Computed values

Formula; Symmetry; System; Method; Remark; Result
AuCoS2; R-3m; (10-10) surface, 5.7 Å film; PBEsol; -; work function φ 5.17 eV
SnPb2S2Te; P-3m1, trigonal; (11-20) facet, 8.5 Å film; HSEsol; -; VBM depth below vacuum 4.87 eV
Al6Cu3Ru; P3m1, trigonal; iron at the aluminum position (site 3 of 6), 1 in 24; HSE06; doubtful: it includes the strain energy of another functional's geometry; substitutional energy 1.40 eV
AuPt; Cmmm, orthorhombic; (1 0 0) facet, 9.7 Å film; HSE06; doubtful: it includes the strain energy of another functional's geometry; surface energy γ 1.73 J/m²